First-principles data

formula  space group  system  theory  remark  magnetization M [Bohr magnetons per atom]
RbReCl6  R-3  -  MS-B86bl  -  0.25
Mg4Mn4Si3Ge  I4mm  +1% uniaxial strain along [110]  HISS  not the ground state  1.44
Mn2PtNi9  P-3m1  -  DFT (PBEsol)  -  0.98
Gd3GaO  Pm-3m  -  PBEsol+U  not the ground state  4.37
TiPdIn  Cmcm, #63  keeping the HfPdIn lattice  DFT (r2SCAN)  -  0.24
CoPtH6  R-3, #148  -  r2SCAN+SOC  -  0.12
CoPdPt2N  P4/mmm  -  hybrid DFT (HSE06)  -  0.62
Sr2FeO2F2  I4/mmm, #139  uniaxial [110] strain of -3.6%, laterally clamped  optB88-vdW  -  0.45
Zr4CuPd3Al4  P2/m  -  hybrid DFT (HSE06)  -  0.35
Mn2Bi  P4/nmm, #129  -  hybrid DFT (HSE06)  not the ground state  2.96
MnBiSbO6  P312, #149  -  DFT (r2SCAN)  -  0.55
Mn2CoNi  I-4m2  -  DFT (r2SCAN)  doubtful: it relaxed to a cell whose proportions differ from the given one's by over 8%  2.40
Sc2CoAg  P4/mmm, #123  under 6 GPa pressure  hybrid DFT (HSE06)  -  0.21
TiCo2Pt  P4/mmm, #123  (001) biaxial strain, ε_∥ = -2.25%, ε_⊥ = 0  DFT (PBEsol)  doubtful: the cells may be in different spin or electronic states, so their differences needn't come from the stated change  0.00
rutile VO2  P42/mnm  on the lattice of CrO2  HSE12  -  0.33
Ti3Mg5  Pmmm, #47  keeping the Ti3In5 lattice  DFT (PBEsol)  -  0.18
LiFe2Si  Fm-3m  -  hybrid DFT (HSE06)  -  1.59
AgMnInTe3  P1, #1  -  r2SCAN+rVV10  -  0.00
PrAgGa2Al  I-4m2, #119  -  DFT (PBEsol)  -  0.44
CrPtPdCu  F222, #22  -  DFT (PBEsol)  -  0.64
Ti2VCN2  Cm, #8  -  DFT-LDA  -  0.00
CsOsF6  R-3m, #166  -  DFT-LDA  -  0.38
MnFeSi4  P4/mmm  -  optB86b-vdW+SOC  -  0.07
PtCo4Pd  P2/m, #10  -  hybrid DFT (HSE06)  -  1.56